Simulation summary

Q: What does PBEsol+DMFT give for a neutral H interstitial in HfNiAl5 (P4/mmm) (28-atom cell)?
A: The largest local d moment surviving at long times in the paramagnet is 0.021 μ_B and the largest instantaneous d-shell magnetic moment is 0.941 μ_B.

Q: What does DFT-HSE06 give for an ordered Ga0.4Al0.6P0.2As0.8(11-20) slab (No. 160) (thickness t = 8.0 Å)?
A: The calculated direct gap E_g,dir is 2.168 eV.

Task: estimate the DFT-r2SCAN result for In substituting for Zn in SrZn2P2 (P-3m1) (1 in 12).
Answer: calculated energy gap between occupied and unoccupied states 0.000 eV

Task: estimate the DFT (LDA) result for V_Al^× in a sheet of AlGeTe3 (40-site supercell) (remark: doubtful).
Answer: electron work function 5.55 eV

Task: estimate the HSE12 result for the (110) surface of Co4Ga3Ge (P4/mmm) (6.0 Å film).
Answer: net magnetization 0.83 Bohr magnetons per atom

Task: estimate the DFT-HSE06 result for Ba4PI5 (C2/m).
Answer: ΔH_f -1.91 eV atom⁻¹

Task: estimate the DFT-PBEsol result for V_In^× in YInSe3 (No. 148) (30-site supercell) (remark: doubtful: the moment doesn't fit the electron count, so bands are partly filled on this k-mesh).
Answer: net magnetic moment of the simulation cell (spin only) 1.875 μ_B and largest single-site spin moment (m_max) 0.213 μ_B

Task: estimate the DFT-PBEsol result for the (110) surface of Ta5Mo4Co (P4/mmm) (4.5 Å film) (remark: doubtful).
Answer: density of states within about 0.2 eV of the Fermi energy 1.259 states/eV per atom